Formula & Space group & System & Method & Remark & Result & experiment \\
\hline
silver copper nickel germanide Ag4CuNiGe2 & Pmm2 & - & MACE-MPA-0 (machine-learned potential) & - & formation energy 0.11 eV/atom & - \\
Ga5PAs3Sb & R3m & on the lattice of In5PAs3Sb & DFT-r2SCAN & - & lowest optical phonon at the zone centre (negative if imaginary) 40.07 cm⁻¹ & - \\
Zn2SeTe & P3m1 & - & SevenNet-l3i5 (machine-learned potential) & - & volume 26.7 Å³/atom & - \\
zirconium titanium nitride ZrTiN & Cmmm & -2% uniaxial strain along [010] & DFT-PBE & - & density of states within about 0.2 eV of the Fermi level 0.524 states/eV per atom; energy relative to the unstrained cell 6.078 meV/atom; uniaxial stress, positive in tension -6.927 GPa & - \\
zirconium platinum sulfide ZrPtS4 & P2/m & - & rev-vdW-DF2 & doubtful: it includes the strain energy of another functional's geometry & formation energy -1.04 eV/atom & - \\
SnC & P63mc & started as P63mc (form 1) & DFT-PBE & - & computed smallest direct gap 0.711 eV & - \\
intermetallic NbMo3 & Cmmm & - & SevenNet-l3i5 (machine-learned potential) & - & lowest optical phonon at the zone centre (negative if imaginary) 73.14 cm⁻¹ & - \\
rhombohedral BiFeO3 & R3c & +3% biaxial strain in the (0001) plane & HSEsol & - & computed smallest direct gap 3.209 eV; largest spin moment on one atom 4.125 μB & unstrained BiFeO3 (R3c): ordered moment 3.8 μB (for Fe, approximate) \\
GaInPAs & R3m & -2.4% biaxial strain in the (0001) plane & DFT (LDA) & - & energy relative to the unstrained cell 13.12 meV/atom; mean in-plane stress, positive in tension -3.777 GPa & - \\
scandium gallium oxide ScGaO3 & Cm & -2.4% biaxial strain in the (010) plane & DFT-r2SCAN & - & longest distance from Ga to its first shell of neighbours 2.107 Å; strain normal to the (010) plane 1.404 % & - \\
MgCd2HgTe4 & Pm & -2.25% uniaxial strain along [010], other dimensions held & DFT-PBEsol & - & electron effective mass 0.06 m_e & - \\
ruthenium cobalt palladium silicide RuCoPd2Si8 & P2/m & - & DFT (LDA) & - & mean distance from the Pd site to its 8 nearest neighbours 2.461 Å & - \\